compound	space group	case	method	carbon-13 contact hyperfine coupling [MHz]	dipolar part of the ¹³C hyperfine interaction, (A∥ − A$_{iso}$)/2 [MHz]	Voronoi atomic spin population ρ [electrons]
C	No. 227	pair made of N on a lattice site and a H interstitial defect, charge +1, spin 1/2, about C3v symmetry, nucleus: C with 4 C at 1.52 to 1.54 Å, 3.66 Å from the atom with the most spin, mean of 3 alike	DD-PBE0 on HSE06 geometries	9.07	1.58	0.011
4H-SiC	P63mc	Mg on Si's site next to interstitial H, 4H polytype, charge +1, spin 1, on the quasi-cubic site of Si, about Cs symmetry, nucleus: C with 3 Si at 1.85 to 1.87 Å and 1 Mg at 2.13 Å, with the most spin, mean of 2 alike	DD-PBE0 on HSE06 geometries	14.8	18.7	0.397